Computed values

r²SCAN run on CaAl₂Sb₂O₇ [#155] finished: conduction-band density-of-states effective mass = 3.5 mₑ, effective density of states in the conduction band at room temperature = 1.6e+20 cm^-3, energy difference between the first and second conduction bands = 1.35 eV, effective mass of a hole (m*h) = 2.4 mₑ, density-of-states mass md* for holes = 2.5 mₑ, effective density of states for holes at room temperature = 9.9e+19 cm^-3